Compound & Case & Functional & Remark & Result \\
\hline
(101) surface of α-cristobalite SiO2 with 4.9 Q³ silanols/nm² & band of the bend of OH bonded to Si (the highest in wavenumber of 3 such; one mode per cell) at the reacting site after the step O-H* + Hf(OMe)4 → O-Hf(OMe)3* + MeOH, 1.6 nm² cell & GGA-PBEsol & not checked against measurements; the product may have lower forms; rough, from few k-points & IR intensity per cell summed over both in-plane directions 14 km/mol \\
amorphous Ta2O5 with 4.7 OH/nm² & reaction O-H* + AlMe3 → O-AlMe2* + CH4 (first ligand exchange), 1.27 nm² cell & transition-state theory on rev-vdW-DF2//r2SCAN+rVV10 & r2SCAN+rVV10 missed its lab check on barriers; one patch of a glass that a learned potential made & log10 of the rate constant in s⁻¹ from the adsorbed state at 100 °C 11.1; log10 of the rate constant in s⁻¹ from the adsorbed state at 200 °C 11.3; log10 of the rate constant in s⁻¹ from the adsorbed state at 300 °C 11.5; log10 of the rate constant in s⁻¹ from the adsorbed state at 400 °C 11.6 \\
dissociative ionization of gaseous SnH2(NH3) by electron impact to give SnH2 + NH3⁺ + 2 e⁻ & - & r2SCAN-D4//ωB97X-D3(BJ) & not checked against measurements & reaction threshold energy from thermochemistry at 0 K 10.82 eV \\
pristine Cu(111) & surface Cu atom (bonded to 9 Cu, and to O of the adsorbate; 0.1 Å above the adsorbate-free surface's top heavy atom) beside intact adsorbed benzaldehyde, coverage 1.14 per nm² & RPBE ΔSCF on r2SCAN+rVV10 geometries & its lab check passed, but had no case like this & BE(Cu 2p3/2) relative to the Fermi edge with single-line experimental calibration 932.52 eV; Cu 2p3/2 binding energy shift relative to the substrate peak -0.29 eV \\
zinc-blende silicon carbide & F replacing C, charge +3, no free-carrier scattering & HSE06 (partly with r2SCAN force constants) + T-matrix and Boltzmann transport & the same calculation in r2SCAN missed its lab check on dopants that give free carriers; the defect's scattering is probably a little low; rough, as a distortion around the defect is nearly unstable & phononic thermal conductivity at 300 K with 1 × 10¹⁷ defects per cubic centimeter 538 W/m·K; lattice thermal conductivity at 300 K for a defect concentration of 1 × 10¹⁸ cm⁻³ 518 W/m·K; phononic thermal conductivity at 300 K with 1 × 10¹⁹ defects per cubic centimetre 429 W/m·K; lattice thermal conductivity κ_L (300 K, 1e20 defects/cm³) 226 W/m·K \\
Ru_Ir in a-Ir45Ta55 & mean over sites & RPBE on r2SCAN geometries & the same calculation in r2SCAN missed its lab check; a learned potential made the glass; only 2 sites gave a value; sites were chosen for an easy hop of the host's atom & vacancy-hop activation energy relative to Ir self-diffusion (migration barrier difference minus binding energy) -0.05 eV \\
amorphous In-Zn-O with In:Zn = 2:1 & Zn atom (bonded to 4 O; 3.12 Å from the defect) at an O vacancy holding two H (charge 0; as two H on metals; the missing O was bonded to 2 In and 2 Zn; nearest metals In at 2.1 Å, Zn at 2.2 Å, Zn at 2.3 Å, In at 2.3 Å and Zn at 3.3 Å) & LAK on r2SCAN geometries & such values missed their lab check; a learned potential made the glass & C_Q(⁶⁷Zn) -22.3 MHz \\
bixbyite indium(III) oxide & Ag replacing In, on the 24d site with 6 O neighbours at a mean 2.19 Å & DD-RSH-CAM & less sure for a partly filled d or f shell; the carriers may be the host's own; a charge may not be stable; the host's gap may be too wide & (2+/+) level relative to the valence band maximum 1.25 eV; (2+/+) level's depth below the conduction band minimum 2.42 eV \\